tetragonal Ni₂Ga₂N [P4/mmm] | SevenNet-0 (machine-learned potential) | elastic stiffness coefficient c11 283.8 GPa | elastic stiffness coefficient c12 125.7 GPa | elastic stiffness coefficient c13 102.1 GPa | elastic stiffness coefficient c33 372.5 GPa | elastic stiffness coefficient c44 -2.59 GPa
trigonal AuScSe₂ [P3m1], (112̄0) biaxial strain, ε = +2.4% | PBE (remark: doubtful: it relaxed to a cell whose proportions differ from the given one's by over 8%) | lowest zone-center optical phonon frequency (negative if imaginary) 56.02 cm⁻¹